Calculated properties

DFT-r2SCAN predicts that CoNi$_2$Si$_6$(001) [Immm] (22.9 Å thick film) has a computed band gap of 0.00 eV. DFT-PBE predicts that the (010) surface of InGaAlP3 [Cm] (8.0 Å film) has an electron affinity of 4.03 eV.